r2SCAN+rVV10 run on 4H-SiC(000-1) with a monolayer of H (one on each outermost C atom), etch step (*Si)3CH + NF2(g) → (*Si)3C• + NHF2(g) (NF2• taking H), 0.98 nm² surface cell (remark: on the hexagonally stacked one of this polytype's two terraces) finished: N-H distance at the transition state (a bond that the reaction forms) = 1.16 Å, scissile C–H bond length in the transition structure = 1.52 angstrom, TS imaginary frequency (lower bound) = 716 1/cm